Computed values

In₅AlAs₆ (P1̄) was studied in HISS, where its DOS near EF (about ±0.4 eV) equals 0.417 states/eV per atom. TaW2Mo2Si10 (I4/mmm) was studied in revTPSS, where its DOS near EF (about ±0.4 eV) equals 0.170 states/eV per atom. In_Si (site 4 of 5) in Si₅CGe₄ (Cm) (1 out of 20) was studied in HSE06 hybrid DFT, where its DOS near EF (about ±0.4 eV) equals 0.094 states/eV per atom. Within HSE06 hybrid DFT, neutral V_Ga in Ti₂Pd₂InGa (P6̄m2) (36 atoms per supercell) is found to have a DOS near EF (about ±0.4 eV) of 0.535 states/eV per atom. Within HSE06 hybrid DFT, Hg_In in Ti₂MnIn (P4/mmm) (1 out of 8) is found to have a DOS near EF (about ±0.4 eV) of 0.394 states/eV per atom. Neutral La_Pd (5-fold site) in La₂Pd₃AlSi₄ (P4̄m2) (30 atoms per supercell) was studied in GGA-PBEsol, where its DOS near EF (about ±0.4 eV) equals 0.411 states/eV per atom. Zn_Pt in CaPtGe (Imm2) (1 out of 8) was studied in HISS, where its DOS near EF (about ±0.4 eV) equals 0.224 states/eV per atom. Al substituting for Pb in PbTe3 (P4/nmm) (1 in 8) was studied in r2SCAN-L, where its DOS near EF (about ±0.4 eV) equals 0.481 states/eV per atom. Zn_In (site 1 of 2) in In₂Al₄N₃P₃ (P1) (1 out of 4) was studied in r2SCAN meta-GGA, where its DOS near EF (about ±0.4 eV) equals 0.109 states/eV per atom. Within r2SCAN meta-GGA, Ge substituting for Al (site 4 of 4) in Al4N2PAs (R3m) (1 in 16) is found to have a DOS near EF (about ±0.4 eV) of 0.134 states/eV per atom. Mo substituting for Ti (site 1 of 2) in HfTi2VN4 (P4mm) (1 in 8) was studied in r2SCAN+D3(BJ)-ATM, where its DOS near EF (about ±0.4 eV) equals 0.519 states/eV per atom. Within v2-sregTM, Au_Pt (site 1 of 4) in V₂Pt₉Ag (P4/mmm) (1 out of 18) is found to have a DOS near EF (about ±0.4 eV) of 0.844 states/eV per atom, a spin polarisation in the vicinity of the Fermi level of 30.96 % and a maximum site-projected spin moment of 0.911 μB. Within r2SCAN meta-GGA, As_N (site 1 of 2) in Ti₂NbMo₃N₆ (R3) (1 out of 24) is found to have a DOS near EF (about ±0.4 eV) of 0.347 states/eV per atom. Neutral Seᵢ in Y₄AsSe₃ (Cmmm) (32 atoms per supercell) was studied in WC, where its DOS near EF (about ±0.4 eV) equals 0.373 states/eV per atom. Within DFT-LDA, Al_Sn in TiV₅Sn₂ (P4̄m2) (1 out of 8) is found to have a DOS near EF (about ±0.4 eV) of 1.446 states/eV per atom. Ga substituting for Si (site 1 of 2) in Ba2NiSi3 (P-62m) (1 in 18) was studied in GGA-PBEsol, where its DOS near EF (about ±0.4 eV) equals 0.418 states/eV per atom. Hf_Ta in Ta₂Nb₃Ru₅ (P2/m) (1 out of 6) was studied in HSE06 hybrid DFT (remark: doubtful: the cell isn't fully relaxed), where its DOS near EF (about ±0.4 eV) equals 0.274 states/eV per atom. Hg_Al (14-fold site) in ScTiCu₄Al₂ (P4/mmm) (1 out of 8) was studied in GGA-PBEsol, where its DOS near EF (about ±0.4 eV) equals 0.347 states/eV per atom. Yb₉Si₁₄Ge (R3) was studied in r2SCAN meta-GGA (remark: doubtful), where its DOS near EF (about ±0.4 eV) equals 4.055 states/eV per atom. Within MGGAC, Pd₁₃Sn₂ (P1̄) is found to have a DOS near EF (about ±0.4 eV) of 0.929 states/eV per atom. F_C in rock salt titanium(IV) carbide (1 out of 27) was studied in GGA-PBEsol, where its DOS near EF (about ±0.4 eV) equals 0.200 states/eV per atom. Within r2SCAN meta-GGA, Ag_In (site 2 of 2) in indium monoantimonide-IV (Cmcm) (1 out of 12) (remark: doubtful: this method may have relaxed the cell to another structure than the given one) is found to have a DOS near EF (about ±0.4 eV) of 0.364 states/eV per atom. A neutral V vacancy (site 1 of 2) in V4Mo5 (C2/m) (36-atom cell) was studied in GAM, where its DOS near EF (about ±0.4 eV) equals 0.830 states/eV per atom. SnZrNb2S8 (P3m1) was studied in HLE17, where its DOS near EF (about ±0.4 eV) equals 0.385 states/eV per atom.